Simulation summary

[HISS] zincblende aluminum arsenide [F-43m, No. 216], Cr dopant on an Al site, overall spin moment 3 μB when the defect charge is 0, 4 μB when it is -1 (remark: this method missed its lab check): transition level above valence band (0/-1) = 0.94 eV, transition level below conduction band (0/-1) = 1.44 eV
[G0W0@r2SCAN + r2SCAN relaxation energies] zircon (ZrSiO4), Se dopant on an O site (remark: the host's gap may be too narrow; not converged with the cell's size; not checked against measurements): transition level above valence band (+3/+1) = 2.43 eV, transition level above valence band (+1/0) = 2.37 eV
[DD-r2SCAN] c-silicon, Al substitutional paired with a Te substitutional, most favourable atomic arrangement for each defect charge: transition level above valence band (+1/0) = 0.98 eV, pressure coefficient of the transition level's height above the valence band (+1/0) = -8 meV/GPa, pressure coefficient of the transition level's depth below the conduction band (+1/0) = -9 meV/GPa
[HSE] wurtzite aluminum nitride, Si dopant on an Al site paired with a N vacancy, net spin moment: 1 μB for charge -1, 0 μB for charge -2, metastable defect configuration for charge -1 (remark: one charge is never the lowest (negative U)): transition level above valence band (-1/-2) = 4.57 eV, transition level below conduction band (-1/-2) = 1.02 eV
[r²SCAN] C [Fd-3m], S on C's site, net spin 0 μB at charge +2 and 1 μB at charge +1 (remark: this method missed its lab check): transition level above valence band (+2/+1) = 1.88 eV, transition level below conduction band (+2/+1) = 2.47 eV
[HSE] YAl3N4 [Cm, No. 8], Pt dopant on an Y site, atomically ordered alloy (remark: spin-orbit coupling matters here, and is left out; less sure for a partly filled d or f shell; the host's gap may be too narrow): transition level above valence band (+2/+1) = 0.51 eV, transition level below conduction band (+2/+1) = 3.22 eV, transition level above valence band (+1/0) = 1.42 eV, transition level below conduction band (+1/0) = 2.31 eV, transition level above valence band (0/-1) = 2.03 eV, transition level below conduction band (0/-1) = 1.70 eV
[DD-r2SCAN] ordered Hf0.5Zr0.5O2 [Pc, No. 7], Mg dopant on a Hf site paired with a Sc dopant on a Hf site, ordered alloy, ground-state structure in each charge state (remark: the pair may not be bound; its two charges lie on unlike sites or axes; not checked against measurements): transition level above valence band (-1/-3) = 1.95 eV, pressure coefficient of the transition level's height above the valence band (-1/-3) = 4 meV/GPa, pressure coefficient of the transition level's depth below the conduction band (-1/-3) = 9 meV/GPa
[DD-RSH-CAM + a hydrogenic model with r2SCAN's band mass] B1 lead sulfide, Cl dopant on a S site (remark: spin-orbit coupling matters here, and is left out; this method missed its lab check): transition level above valence band (+1/0) = 0.59 eV, transition level below conduction band (+1/0) = 0.00 eV
[r2SCAN with HSE06 band edges] orthorhombic perovskite lead zirconate [Pbam, No. 55], Co dopant on a Pb site, 4-fold oxygen-coordinated 4g site, mean bond distance 2.50 Å (remark: less sure for a partly filled d or f shell; the carriers may be the host's own; a charge may not be stable; the host's gap is unsure; this method missed its lab check): transition level above valence band (+4/+3) = 0.37 eV, transition level below conduction band (+4/+3) = 3.49 eV
[r2SCAN with HSE06 band edges] HfO2 [P42/nmc], Y on Hf's site (remark: less sure for a partly filled d or f shell; the host's gap may be too narrow; the carriers probably lie mostly on the host's atoms; set by a bond between the host's own atoms, which hardly bind the guest; this method missed its lab check): transition level above valence band (+1/-1) = 1.33 eV, transition level below conduction band (+1/-1) = 5.03 eV
[DD-RSH-CAM + a hydrogenic model with r2SCAN's band mass] MgZn7Se8 [F-43m], Y on Zn's site, an ordered alloy, on the 4b site with 4 Se neighbours at a mean 2.47 Å (remark: this method missed its lab check): transition level above valence band (+1/0) = 3.18 eV, transition level below conduction band (+1/0) = 0.02 eV
[DD-RSH-CAM] inverse spinel zinc orthostannate [P4122, No. 91], C interstitial (remark: a lower state may be missing; the host's gap may be too wide; this method missed its lab check): transition level above valence band (+4/+2) = 3.29 eV, transition level below conduction band (+4/+2) = 1.49 eV, transition level above valence band (+2/0) = 4.24 eV, transition level below conduction band (+2/0) = 0.54 eV
[HSE] ordered Ga0.125Al0.875N [Cm, No. 8], Re dopant on a Ga site, atomically ordered alloy (remark: spin-orbit coupling matters here, and is left out; less sure for a partly filled d or f shell; the host's gap may be too narrow): transition level above valence band (+3/+2) = 0.52 eV, transition level below conduction band (+3/+2) = 4.71 eV, transition level above valence band (+2/+1) = 2.26 eV, transition level below conduction band (+2/+1) = 2.97 eV, transition level above valence band (+1/0) = 3.15 eV, transition level below conduction band (+1/0) = 2.08 eV
[dielectric-dependent range-separated hybrid r2SCAN] freestanding TiS3 monolayer with one inner S atom replaced by Cl (remark: depends on the cell's size; such values missed their lab check): transition level above valence band (+1/0) = 0.83 eV, transition level below conduction band (+1/0) = 0.68 eV, transition level relative to the vacuum level (+1/0) = -5.20 eV
[HSE] wurtzite gallium nitride [P63mc, No. 186], As dopant on a N site paired with a Fe dopant on a Ga site, most favourable atomic arrangement for each defect charge (remark: not checked against measurements): transition level above valence band (0/-1) = 2.65 eV, pressure coefficient of the transition level's height above the valence band (0/-1) = 8 meV/GPa, pressure coefficient of the transition level's depth below the conduction band (0/-1) = 30 meV/GPa
[HSE] zincblende silicon carbide, Al dopant on a Si site paired with an Al dopant on a Si site, most favourable atomic arrangement for each defect charge (remark: not checked against measurements): transition level above valence band (0/-1) = 0.15 eV, pressure coefficient of the transition level's height above the valence band (0/-1) = 1 meV/GPa, pressure coefficient of the transition level's depth below the conduction band (0/-1) = -4 meV/GPa